Computed values

Calculations on Al$_3$GaN$_4$ (space group P$\bar{4}$m2, tetragonal) with PBEsol on HSE06 bands+SOC yield a mobility of holes parallel to the basal plane at T = 300 K of 36.29 cm2/V·s, a hole mobility μ$_h$ along [001] at 300 K of 22.71 cm2/V·s, a μ$_p$ (∥ stress, 300 K) of 22.71 cm2/V·s and a mean hole mobility transverse to the applied stress at 300 K of 36.29 cm2/V·s.